DFT results

Crystal  Symmetry  System  Theory  Result
orthorhombic CuCoSi$_2$  Pmc2$_1$, orthorhombic  -  r²SCAN  formation energy -0.2 eV per atom
orthorhombic Zr$_2$HfN$_3$ (001) surface  Immm, orthorhombic  d$_{slab}$ = 19.3 Å  PET-OMAD-S (machine-learned potential)  surface formation energy 2.7 J/m²